Calculated properties

r²SCAN predicts that a Zn atom (bonded to 4 O; 4.00 Å from the defect) at an O vacancy (charge 0; the missing O was bonded to 1 In and 2 Zn; nearest metals Zn at 1.2 Å, In at 1.8 Å, Zn at 2.5 Å, Zn at 3.3 Å and Zn at 3.3 Å) in a-InGaZnO (In:Ga:Zn = 2:1:3) (remark: such values missed their lab check; a learned potential made the glass) has a ⁶⁷Zn quadrupole coupling constant (C_Q) of -9.9 MHz and an electric field gradient asymmetry parameter of 0.68.
r2SCAN+rVV10 gives the band of the scissor of CH2 bonded to two C (one mode per cell) at the reacting site after the step Si-H* + Ru(EtCp)(dmpd) → Si-Ru(EtCp)* + Hdmpd (dmpd = 2,4-dimethylpentadienyl) on Si(100)-(2×1), with one H on each dimer atom (1.2 nm² cell) (remark: the product may have lower forms) an ω_harm of 1454 cm^-1.
ωB97M-V//ωB97X-D3(BJ) predicts that the gas-phase ligand exchange WO2Cl2 + AlH(CH3)2 → WH(O)2Cl + Al(CH3)2Cl (remark: not checked against measurements) has a ΔHTS (298 K, singlet, step 2 of 2, vs. separated reactants) of -79.3 kJ/mol.
PBEsol on HSE06 geometries gives Tc substituting for Ga in zinc-blende GaP (charge -1, spin 1/2, about C3v symmetry, nucleus: P with 4 Ga at 2.35 to 2.37 Å, 6.02 Å from the atom with the most spin, mean of 3 alike) (remark: the isotropic part lacks core polarization; in a test radical the isotropic part was over 25% off the all-electron value) an A_iso(³¹P) of 102 MHz and a ³¹P anisotropic hyperfine coupling constant b (A∥ = a + 2b) of 5.27 MHz.
rev-vdW-DF2 gives the elementary step SiH₃CH₃* → SiH₂CH₃* + H* on CoSi(100) (Co/Si termination, Cl precoverage 8.5 nm⁻²) (1.17 nm² of surface per periodic cell) (remark: this method missed its lab check on clean surfaces' barriers; the surface itself rearranges; the layer rearranges into a higher form than its reference, and a lower one may exist) a reverse reaction barrier with respect to separately adsorbed products of 0.70 eV.
RPA@PBEsol//r2SCAN+rVV10 gives RuO4 adsorbed on α-cristobalite SiO2(101) with 4.9 F per nm² (coverage 0.61 per nm², intact) (remark: not checked against measurements) an Ead (negative values indicate attraction to the surface) of -0.27 eV.
r2SCAN+rVV10 gives the etch step *Sn + *OH + HF(g) + HF(g) → *Sn-F + HF(g) + H2O(g) (HF turning OH into H2O, with a second HF as the proton's relay) on hydroxylated rutile SnO2(110), with 4.7 terminal OH and 4.7 bridging OH per nm² (computational cell spanning 1.29 nm² in the surface plane) (remark: sensitive to the slab's thickness; so low a frequency is only rough) a lower limit on the imaginary-mode frequency νi at the saddle point of 155 cm^-1.
RPBE//r2SCAN+rVV10 predicts that a rearranged form of fluorinated monoclinic HfO2(-111), with F, after adsorbing 1.5 HF per nm² (1.31 nm² cell) (remark: a rebuilt layer, which a real surface needn't reach) has a change in vacuum level on surface modification, aligned to the potential in the slab interior of -0.26 eV.
r2SCAN+rVV10 gives orthorhombic antipolar ZrO₂ (space group No. 61, Pbca) containing gallium on 6.25% of its cation sites and charge-balancing oxygen vacancies on 1.56% of its O sites (in-plane lattice fixed to the polar phase's (111) plane at -1% biaxial strain, most stable orientation of this phase, one Zr₃₀Ga₂O₆₃ special quasirandom structure) (remark: not checked against measurements; the polar phase is strongly distorted) a total energy difference with respect to the Pca2_1 ferroelectric film of 1.9 meV per formula unit.
HSE06 gives interstitial oxygen near the interface of an Al₂O₃ layer on As-terminated In₀.₅Ga₀.₅As(001) (3.1 Å into the In0.5Ga0.5As from interface 1, the upper As-terminated (001) face of In0.5Ga0.5As against Al2O3, bonded to 1 As + 1 Ga at charge 0, bonded to 1 Al + 1 Ga at charge -2) (remark: one site in one model) a net magnetic moment (spin only) in charge state 0 of 0.00 μ_B, an O–As bond length, the shortest bond of the O atom, in charge state 0 of 1.762 angstrom and a q_IAO(O), charge state 0 of -0.81 e.
HISS predicts that a Zn vacancy in zinc-blende ZnTe (μ_tot(q = -1) = 1 μB, μ_tot(q = -2) = 0 μB) (remark: from an extrapolated curve; such values missed their lab check) has a ΔE_rel at q = -1, initial geometry q = -2 of 0.18 eV and a dimensionless Huang–Rhys coupling constant S for the defect relaxing in charge state -1 from its charge -2 geometry of 17.
r²SCAN gives InP (P6₃mc) (WZ, [0001] tension, other σij = 0) a tensile Cauchy stress σ at a strain of 15% of 12.6 GPa, a tensile Cauchy stress σ at a strain of 16% of 12.6 GPa, a tensile Cauchy stress σ at a strain of 17.5% of 12.5 GPa and a tensile Cauchy stress σ at a strain of 20% of 11.3 GPa.
rev-vdW-DF2 gives the reaction Rh(EtCp)(chd)* → Rh(cyclo[CH2CHCHCHCHCH])(EtCp)* + H* on Rh(111) precovered with 7.6 O per nm² (1.57 nm² cell, chd: 1,3-cyclohexadiene) (remark: this method missed its lab check on clean surfaces' barriers; the layer has a lower arrangement that the search missed; counts from the reactant's rearranged layer; the top may be too high, as its layer is in a higher form than the reactant's; the search may have missed a lower arrangement of the layer; it binds differently on the clean surface) a ΔETS relative to the clean surface (gas-phase reference for both) of -0.22 eV.
TASK on r2SCAN geometries gives bulk AlSb (F-43m) in which Se substitutes for 6.25% of the Sb (N_Se = 1.1×10²¹ cm⁻³) (ordered neutral dopants, r2SCAN+rVV10 lattice parameters of the pristine host, spin-orbit coupling neglected) (remark: not checked against measurements; the sampled k-points may miss some valleys) an electron Fermi energy (EF − Ec) with the donors replaced by host atoms and their electrons compensated by jellium of 0.312 eV.
r²SCAN predicts that an O atom (bonded to 2 In and 1 Ga at 1.81 to 2.16 Å) in a-InGaZnO (In:Ga:Zn = 5:1:3) (non-defective cell, melt-quench realization 5) (remark: such values missed their lab check; a learned potential made the glass) has a nuclear quadrupole coupling constant C_Q of ¹⁷O of 5.29 MHz and an electric field gradient asymmetry parameter of 0.34.
r²SCAN predicts that an O atom (bonded to 2 Ga and 1 Zn; 2.95 Å from the defect) at an O vacancy (charge 0; the missing O was bonded to 3 Ga; nearest metals Ga at 1.4 Å, Ga at 2.2 Å, Ga at 2.8 Å, Zn at 3.3 Å and Ga at 3.3 Å) in non-crystalline Ga-Zn oxide of metal composition Ga:Zn = 2:1 (remark: not checked against measurements; a learned potential made the glass; with the core hole its sign may differ) has an O 1s XPS binding energy shift (initial-state approximation) referenced to the mean of all O sites in the defect-free film of 0.01 eV and an initial-state O 1s core-level binding energy shift relative to the same atom in the defect-free structure of -0.21 eV.